Relaxed structures from a DFT study of Si on P's site at the Ga core of the 90° Shockley partial in GaP (F-43m)

They can include metastable forms and reference structures, such as a clean host or a free molecule. Learned potentials proposed many of the starting structures, and made any amorphous part.

The defect in the dipole's cell (Ga288P287Si, charge +3), relaxed in r2SCAN:
576
Lattice="18.8726 -18.9398 0.0166 21.1277 18.9398 -0.0294 0 0 15.4207" pbc="T T T"
P 19.643 -16.179 0.026
Ga 21.833 -15.363 0.035
P 15.074 -13.03 0.018
P 21.74 -13.005 0.021
Ga 17.302 -12.233 0.017
Ga 23.922 -12.161 0.017
P 10.56 -9.878 0.027
P 17.277 -9.868 0.005
P 23.914 -9.817 0.006
Ga 12.806 -9.087 0.008
Ga 19.504 -9.075 0.005
P 26.157 -6.69 -0.002
Ga 28.379 -5.95 0.015
Ga 8.316 -5.85 0.026
P 28.444 -3.586 0.009
P 34.846 -3.649 -0.007
P 8.314 -3.456 0.032
Ga 3.683 -2.76 0.032
Ga 1.07 0.401 0.035
P 34.082 2.703 0.008
P 7.293 2.907 0.017
Ga 36.309 3.55 -0.003
P 16.028 5.899 -0.01
P 22.676 5.926 -0.01
P 29.426 5.855 0.034
Ga 18.248 6.696 -0.013
Ga 24.922 6.709 -0.001
Ga 31.675 6.668 0.004
P 11.669 9.067 -0.012
P 18.286 9.053 -0.004
P 24.966 9.079 -0.001
Ga 13.881 9.822 0.021
Ga 20.501 9.857 -0.008
Ga 27.207 9.873 0.014
P 20.474 12.22 -0.009
P 27.207 12.256 0.003
Ga 16.059 12.945 -0.009
Ga 22.692 13.014 -0.007
P 22.593 15.378 -0.012
Ga 18.14 16.144 -0.017
P 3.336 -0.4 0.103
Ga 7.465 0.598 0.126
Ga 29.411 3.468 0.086
P 13.859 12.164 0.065
Ga 30.668 -2.892 0.222
P 31.271 -0.601 0.751
P 33.338 -0.605 1.644
P 14.432 -0.392 1.798
Ga 23.406 0.411 1.836
Ga 10.482 0.653 1.797
P 16.328 -16.181 1.945
P 18.426 -13.018 1.944
P 25.024 -12.933 1.939
Ga 13.913 -12.277 1.947
Ga 20.636 -12.219 1.947
P 13.913 -9.893 1.941
P 20.61 -9.86 1.933
P 27.21 -9.82 1.919
Ga 16.155 -9.095 1.935
Ga 22.817 -9.053 1.934
Ga 29.437 -9.118 1.925
P 29.435 -6.791 1.931
P 16.204 -6.721 1.924
P 22.855 -6.699 1.922
Ga 11.729 -5.897 1.911
Ga 18.447 -5.93 1.921
Ga 25.069 -5.918 1.922
P 18.575 -3.563 1.909
P 25.165 -3.561 1.911
P 11.809 -3.527 1.863
Ga 33.762 -2.926 1.932
Ga 14.103 -2.75 1.883
Ga 20.821 -2.753 1.905
Ga 27.383 -2.817 1.929
P 27.702 -0.459 1.857
P 21.141 -0.399 1.869
Ga 16.699 0.391 1.854
Ga 37.773 0.404 1.906
P 16.993 2.742 1.893
P 4.066 2.776 1.947
P 23.683 2.762 1.896
P 10.451 2.956 1.933
Ga 32.837 3.42 1.935
Ga 25.97 3.523 1.911
Ga 12.688 3.638 1.894
Ga 19.227 3.551 1.898
P 32.791 5.823 1.924
P 19.342 5.909 1.912
P 26.047 5.895 1.92
P 12.739 5.971 1.913
Ga 14.96 6.707 1.917
Ga 21.57 6.715 1.915
Ga 8.344 6.794 1.889
P 14.98 9.048 1.941
P 21.615 9.078 1.92
P 28.334 9.056 1.942
Ga 17.187 9.838 1.923
Ga 23.845 9.874 1.924
P 17.157 12.191 1.927
P 23.832 12.243 1.922
Ga 19.357 12.997 1.919
Ga 26.064 13.046 1.928
P 19.253 15.356 1.91
Ga 21.447 16.163 1.914
P 21.138 18.525 1.927
Ga 18.54 -15.374 1.954
Ga 9.439 -9.054 1.957
P 9.461 -6.654 1.951
Ga 31.635 -6.05 2.036
P 4.874 -3.517 1.958
Ga 7.12 -2.696 1.972
Ga 4.467 0.431 2.012
Ga 6.201 3.677 1.955
Ga 28.306 6.664 1.965
P 30.486 2.65 2.065
P 31.595 -3.716 2.171
P 6.827 -0.316 2.157
Ga 29.858 0.363 2.372
P 11.281 -0.382 3.726
Ga 26.596 0.386 3.737
Ga 34.311 0.379 3.719
P 19.549 -6.717 3.847
Ga 15.091 -5.918 3.846
Ga 21.771 -5.911 3.847
P 28.333 -3.761 3.844
P 21.891 -3.551 3.834
P 15.197 -3.54 3.832
Ga 17.479 -2.767 3.833
Ga 24.117 -2.757 3.834
Ga 10.73 -2.719 3.799
P 17.789 -0.41 3.788
P 24.383 -0.401 3.803
P 36.613 -0.423 3.769
Ga 13.5 0.424 3.761
Ga 20.063 0.405 3.801
P 34.052 2.726 3.841
P 13.73 2.773 3.804
P 20.319 2.759 3.822
Ga 36.302 3.537 3.834
Ga 15.948 3.558 3.819
Ga 22.573 3.559 3.825
P 16.035 5.909 3.843
P 22.682 5.923 3.837
P 9.435 6.09 3.83
Ga 18.255 6.699 3.839
Ga 24.929 6.709 3.845
Ga 11.662 6.767 3.836
P 11.666 9.094 3.849
P 18.287 9.053 3.847
P 24.974 9.084 3.848
Ga 20.501 9.856 3.847
P 20.472 12.217 3.846
Ga 22.688 13.01 3.846
P 22.585 15.372 3.841
Ga 18.139 16.163 3.829
P 19.652 -16.18 3.88
Ga 21.844 -15.368 3.895
P 15.069 -13.041 3.87
P 21.739 -13.014 3.876
Ga 17.299 -12.241 3.869
Ga 23.927 -12.194 3.881
P 10.559 -9.886 3.879
P 17.279 -9.877 3.86
P 23.901 -9.851 3.864
Ga 12.8 -9.074 3.869
Ga 19.504 -9.08 3.859
Ga 26.105 -9.081 3.852
P 12.832 -6.685 3.859
P 26.115 -6.748 3.851
Ga 28.339 -6.078 3.858
Ga 8.342 -5.812 3.882
P 34.854 -3.624 3.876
P 8.362 -3.386 3.896
Ga 3.67 -2.768 3.877
P 3.36 -0.403 3.906
Ga 1.105 0.404 3.863
P 27.065 2.715 3.864
P 7.25 2.919 3.89
Ga 9.396 3.788 3.862
P 29.42 5.85 3.92
Ga 31.675 6.657 3.86
Ga 13.889 9.811 3.875
Ga 27.217 9.886 3.862
P 13.877 12.143 3.92
P 27.225 12.279 3.855
Ga 16.06 12.96 3.861
Ga 29.396 3.461 3.984
Ga 30.451 -2.919 4.1
Ga 7.726 0.631 4.197
P 29.879 -0.613 4.642
Ga 9.945 0.676 5.292
P 27.8 -0.601 5.504
P 33.432 -0.472 5.694
P 14.49 -0.419 5.715
P 21.118 -0.395 5.743
Ga 16.785 0.402 5.736
Ga 23.363 0.422 5.743
Ga 37.746 0.392 5.709
P 10.491 2.911 5.72
Ga 12.688 3.632 5.698
P 16.307 -16.191 5.793
Ga 18.527 -15.388 5.804
P 18.418 -13.029 5.799
P 25.024 -12.952 5.82
Ga 13.948 -12.242 5.8
Ga 20.629 -12.229 5.802
P 13.932 -9.871 5.79
P 20.604 -9.869 5.789
P 27.208 -9.812 5.788
Ga 9.44 -9.058 5.807
Ga 16.169 -9.083 5.785
Ga 22.81 -9.062 5.788
Ga 29.435 -9.105 5.798
P 29.436 -6.772 5.805
P 9.455 -6.656 5.809
P 16.214 -6.714 5.768
P 22.845 -6.71 5.778
Ga 11.713 -5.868 5.792
Ga 18.455 -5.926 5.772
Ga 25.059 -5.943 5.777
P 4.824 -3.559 5.804
P 18.583 -3.56 5.755
P 25.134 -3.594 5.771
P 11.767 -3.463 5.798
Ga 27.346 -2.907 5.755
Ga 14.094 -2.782 5.782
Ga 20.827 -2.75 5.76
Ga 33.745 -2.836 5.789
Ga 7.042 -2.725 5.811
P 4.054 2.772 5.816
P 17.008 2.757 5.752
P 23.662 2.77 5.762
Ga 25.935 3.549 5.765
Ga 32.921 3.528 5.808
Ga 6.206 3.648 5.829
Ga 19.248 3.556 5.755
P 19.347 5.913 5.766
P 26.034 5.913 5.78
P 32.841 5.894 5.786
P 12.745 5.964 5.754
Ga 14.962 6.713 5.769
Ga 21.577 6.71 5.767
Ga 28.291 6.688 5.821
Ga 8.337 6.801 5.77
P 14.982 9.052 5.801
P 21.612 9.071 5.773
P 28.328 9.071 5.797
Ga 17.193 9.833 5.775
Ga 23.841 9.858 5.776
P 17.166 12.182 5.778
P 23.815 12.224 5.775
Ga 19.36 13.005 5.772
Ga 26.043 13.016 5.779
P 19.253 15.367 5.761
Ga 21.451 16.171 5.767
P 21.147 18.535 5.75
Ga 31.644 -6.04 5.86
P 31.613 -3.701 5.946
P 6.542 -0.394 5.938
Ga 4.33 0.414 5.879
P 30.682 2.695 5.926
Ga 31.291 0.403 6.23
P 9.999 -0.338 7.503
P 24.53 -0.398 7.611
Ga 26.844 0.391 7.571
Ga 34.549 0.363 7.575
Ga 13.88 0.626 7.65
Ga 9.443 3.705 7.648
P 19.639 -16.182 7.737
Ga 21.83 -15.368 7.749
P 15.076 -13.036 7.728
P 21.739 -13.009 7.732
Ga 17.303 -12.237 7.727
Ga 23.923 -12.166 7.731
P 10.558 -9.878 7.737
P 17.281 -9.872 7.715
P 23.914 -9.82 7.718
Ga 12.803 -9.085 7.717
Ga 19.505 -9.076 7.715
Ga 26.121 -9.031 7.71
P 12.846 -6.702 7.698
P 19.55 -6.711 7.702
P 26.156 -6.687 7.71
Ga 8.283 -5.889 7.737
Ga 15.106 -5.941 7.699
Ga 21.773 -5.907 7.704
Ga 28.379 -5.95 7.725
P 15.234 -3.569 7.682
P 28.445 -3.585 7.72
P 34.848 -3.649 7.703
P 8.213 -3.51 7.745
P 21.898 -3.542 7.69
Ga 3.672 -2.761 7.743
Ga 17.505 -2.776 7.686
Ga 10.453 -2.706 7.666
Ga 24.127 -2.744 7.691
P 17.821 -0.419 7.667
P 36.76 -0.429 7.67
Ga 1.066 0.397 7.747
Ga 20.064 0.407 7.671
P 27.1 2.735 7.669
P 34.082 2.702 7.718
P 7.32 2.799 7.727
P 20.321 2.76 7.687
P 13.733 2.902 7.674
Ga 36.31 3.545 7.707
Ga 15.997 3.608 7.684
Ga 22.57 3.567 7.691
P 16.049 5.943 7.7
P 22.676 5.925 7.7
P 29.425 5.856 7.745
P 9.444 6.025 7.681
Ga 11.663 6.736 7.685
Ga 18.272 6.716 7.697
Ga 24.921 6.704 7.709
Ga 31.674 6.667 7.715
P 11.67 9.065 7.698
P 18.292 9.067 7.706
P 24.959 9.071 7.71
Ga 13.881 9.822 7.731
Ga 20.507 9.863 7.702
Ga 27.198 9.858 7.725
P 20.473 12.223 7.702
P 27.181 12.234 7.714
Ga 16.06 12.945 7.701
Ga 22.69 13.014 7.704
P 22.586 15.376 7.699
Ga 18.142 16.144 7.694
P 3.325 -0.404 7.816
Ga 7.645 0.433 7.828
Ga 29.41 3.468 7.796
P 13.859 12.164 7.775
Ga 30.669 -2.892 7.932
P 31.271 -0.601 8.462
P 33.339 -0.606 9.354
P 11.769 -3.478 9.536
Ga 23.407 0.412 9.55
Ga 10.613 0.663 9.464
P 25.027 -12.961 9.641
P 13.916 -9.899 9.643
P 20.61 -9.861 9.643
P 27.208 -9.818 9.628
Ga 16.158 -9.099 9.643
Ga 22.816 -9.051 9.643
Ga 29.436 -9.12 9.635
P 29.435 -6.792 9.641
P 16.209 -6.725 9.631
P 22.855 -6.697 9.632
Ga 11.712 -5.878 9.6
Ga 18.451 -5.931 9.629
Ga 25.069 -5.916 9.634
P 18.582 -3.563 9.619
P 25.165 -3.559 9.623
Ga 33.762 -2.927 9.643
Ga 14.095 -2.78 9.578
Ga 20.827 -2.751 9.615
Ga 27.383 -2.816 9.64
P 27.701 -0.458 9.568
P 14.513 -0.415 9.59
P 21.141 -0.397 9.587
Ga 16.794 0.405 9.595
Ga 37.773 0.402 9.619
P 17.009 2.759 9.613
P 23.683 2.763 9.609
P 10.473 2.949 9.61
Ga 32.837 3.419 9.645
Ga 25.97 3.523 9.623
Ga 6.218 3.637 9.631
Ga 19.247 3.56 9.615
P 32.791 5.821 9.634
P 19.348 5.916 9.625
P 26.046 5.895 9.632
P 12.744 5.98 9.624
Ga 14.967 6.715 9.637
Ga 21.576 6.717 9.628
Ga 8.335 6.796 9.597
P 21.614 9.079 9.631
Ga 17.19 9.841 9.637
Ga 23.844 9.871 9.636
P 17.157 12.193 9.639
P 23.825 12.239 9.634
Ga 19.358 12.998 9.632
Ga 26.055 13.038 9.644
P 19.253 15.356 9.623
Ga 21.447 16.163 9.628
P 21.138 18.525 9.642
P 16.327 -16.183 9.656
Ga 18.538 -15.377 9.664
P 18.426 -13.02 9.655
Ga 13.914 -12.283 9.653
Ga 20.635 -12.22 9.656
Ga 9.439 -9.057 9.669
P 9.452 -6.655 9.66
Ga 31.635 -6.051 9.746
P 4.85 -3.529 9.675
Ga 7.079 -2.692 9.711
Ga 4.469 0.419 9.722
P 4.067 2.768 9.654
Ga 12.7 3.653 9.652
Ga 28.305 6.662 9.677
P 14.981 9.054 9.653
P 28.332 9.055 9.653
P 30.485 2.65 9.776
P 31.596 -3.716 9.881
P 6.781 -0.323 9.864
Ga 29.858 0.363 10.082
P 11.316 -0.392 11.378
Ga 26.595 0.386 11.449
Ga 34.31 0.379 11.43
P 12.835 -6.693 11.536
Ga 15.092 -5.921 11.549
P 21.891 -3.55 11.546
P 15.199 -3.543 11.53
Ga 17.481 -2.768 11.536
Ga 24.116 -2.756 11.546
Ga 10.739 -2.73 11.523
P 17.793 -0.411 11.545
P 24.382 -0.401 11.517
P 36.612 -0.423 11.482
Ga 13.517 0.428 11.536
Ga 20.065 0.405 11.526
P 13.732 2.777 11.542
P 20.319 2.759 11.542
Ga 36.301 3.537 11.545
Ga 15.951 3.56 11.547
Ga 22.573 3.56 11.54
P 9.438 6.082 11.525
Ga 18.139 16.163 11.541
P 19.652 -16.181 11.591
Ga 21.844 -15.37 11.596
P 15.068 -13.041 11.579
P 21.739 -13.015 11.584
Ga 17.298 -12.242 11.579
Ga 23.927 -12.197 11.573
P 10.559 -9.887 11.59
P 17.279 -9.877 11.57
P 23.901 -9.853 11.568
Ga 12.801 -9.079 11.562
Ga 19.504 -9.08 11.569
Ga 26.105 -9.082 11.562
P 19.549 -6.717 11.558
P 26.115 -6.749 11.561
Ga 28.339 -6.079 11.568
Ga 21.77 -5.911 11.558
Ga 8.344 -5.809 11.598
P 28.333 -3.761 11.555
P 34.853 -3.624 11.587
P 8.365 -3.382 11.607
Ga 3.669 -2.766 11.599
P 3.358 -0.401 11.621
Ga 1.104 0.403 11.58
P 27.065 2.715 11.576
P 34.052 2.726 11.552
P 7.256 2.906 11.584
Ga 9.398 3.777 11.564
P 29.42 5.849 11.631
P 16.037 5.91 11.559
P 22.682 5.923 11.551
Ga 18.256 6.7 11.553
Ga 24.929 6.71 11.557
Ga 31.675 6.656 11.57
Ga 11.662 6.767 11.553
P 11.666 9.094 11.558
P 18.287 9.054 11.56
P 24.974 9.085 11.56
Ga 13.889 9.811 11.59
Ga 20.501 9.857 11.56
Ga 27.217 9.888 11.574
P 13.877 12.143 11.632
P 20.472 12.217 11.559
P 27.226 12.28 11.567
Ga 16.059 12.96 11.573
Ga 22.688 13.011 11.561
P 22.584 15.372 11.557
Ga 29.396 3.461 11.695
Ga 30.45 -2.919 11.81
Ga 7.766 0.617 11.864
P 29.879 -0.613 12.352
Ga 9.963 0.63 13.001
P 27.8 -0.602 13.214
P 33.431 -0.472 13.404
Ga 37.745 0.394 13.422
P 10.483 2.901 13.407
P 16.307 -16.188 13.505
Ga 18.527 -15.386 13.514
P 18.418 -13.027 13.51
P 25.023 -12.934 13.517
Ga 13.947 -12.238 13.508
Ga 20.63 -12.228 13.51
P 13.929 -9.867 13.495
P 20.603 -9.869 13.499
P 27.211 -9.817 13.495
Ga 9.44 -9.057 13.519
Ga 16.167 -9.08 13.494
Ga 22.81 -9.064 13.494
Ga 29.436 -9.104 13.509
P 29.435 -6.771 13.515
P 9.465 -6.658 13.517
P 16.209 -6.711 13.478
P 22.844 -6.712 13.487
Ga 11.733 -5.903 13.478
Ga 18.451 -5.925 13.481
Ga 25.058 -5.945 13.488
P 18.576 -3.56 13.466
P 25.133 -3.595 13.482
P 4.85 -3.544 13.52
P 11.812 -3.532 13.475
Ga 27.346 -2.908 13.465
Ga 14.104 -2.764 13.475
Ga 20.822 -2.752 13.471
Ga 33.744 -2.835 13.499
Ga 7.083 -2.72 13.548
P 14.436 -0.403 13.501
P 21.118 -0.397 13.463
Ga 16.708 0.392 13.481
Ga 23.362 0.421 13.457
P 16.993 2.743 13.475
P 4.055 2.776 13.52
P 23.662 2.77 13.475
Ga 19.231 3.549 13.473
Ga 25.935 3.549 13.477
Ga 32.921 3.529 13.518
Ga 12.679 3.628 13.455
Ga 6.195 3.674 13.499
P 19.342 5.908 13.48
P 26.035 5.914 13.492
P 32.841 5.894 13.496
P 12.743 5.962 13.465
Ga 14.959 6.707 13.49
Ga 21.572 6.709 13.48
Ga 28.291 6.688 13.532
Ga 8.346 6.793 13.474
P 14.981 9.048 13.513
P 21.613 9.071 13.485
P 28.329 9.072 13.508
Ga 17.191 9.831 13.489
Ga 23.844 9.862 13.489
P 17.166 12.18 13.49
P 23.824 12.23 13.487
Ga 19.359 13.004 13.484
Ga 26.053 13.027 13.494
P 19.253 15.367 13.473
Ga 21.449 16.171 13.481
P 21.144 18.535 13.465
Ga 31.644 -6.04 13.571
P 6.581 -0.376 13.643
Ga 4.341 0.418 13.585
P 30.682 2.695 13.637
P 31.613 -3.701 13.656
Ga 31.29 0.403 13.94
Si 10.729 -0.326 15.111
P 24.532 -0.4 15.321
Ga 13.192 0.448 15.343
Ga 26.845 0.39 15.282
Ga 34.547 0.365 15.286
Ga 26.125 -9.036 15.419
P 12.849 -6.71 15.41
P 19.546 -6.711 15.413
Ga 15.103 -5.932 15.41
Ga 21.771 -5.91 15.414
P 15.225 -3.564 15.394
P 21.895 -3.545 15.401
Ga 17.491 -2.775 15.396
Ga 10.623 -2.694 15.38
Ga 24.125 -2.746 15.402
P 17.801 -0.42 15.382
P 36.758 -0.428 15.381
Ga 20.042 0.404 15.383
P 27.101 2.734 15.379
P 13.68 2.777 15.384
P 20.316 2.757 15.398
Ga 15.914 3.545 15.396
Ga 22.565 3.567 15.401
Ga 9.474 3.698 15.36
P 9.447 6.022 15.389
Ga 11.665 6.739 15.396
